DFT results

Formula  Symmetry  Case  Theory  Theoretical band gap E_g [eV]
EuC2  I4/mmm  +3% biaxial strain in the (001) plane  GGA-PBEsol  0.00